## PaRbS$_3$ (I4/mcm)
r2SCAN results
total magnetic moment per atom: 0.00 μ_B/atom

## N$_2$ScTi (R$\bar{3}$m)
PBE results
density: 4.83 g/cc
formation energy with respect to competing phases: -9 meV atom⁻¹
cohesive energy of the solid: 6.81 eV atom⁻¹
density of states at the Fermi level: 0.34 per eV per atom

## CaO$_6$Os$_2$ (P$\bar{3}$1m), transition: Néel
r²SCAN linear response results
Weiss constant θ from linear-response J$_{ij}$: -1036 K
linear-response magnon bandwidth W: 159 meV
magnon velocity v$_m$ calculated by the linear-response method: 57.4 km/s

## As$_2$GdLa$_2$ (P$\bar{3}$m1)
r2SCAN results
density: 6.05 g/cc
cohesive energy of the solid: 4.88 eV atom⁻¹
density of states at the Fermi level: 0.60 per eV per atom